Simulation summary

DFT (r2SCAN) predicts that monoclinic Cu₂Ga₂SeS₃ (C2) has a DOS effective mass m_d* of the conduction band of 0.16 mₑ, an effective DOS N_c (T = 300 K) of 1.6e+18 cm^-3, a CB1–CB2 separation of 1.14 eV, a valence-band hole effective mass of 0.75 mₑ, a hole DOS mass m_dh of 0.87 mₑ and a N_V (300 K) of 2e+19 cm^-3.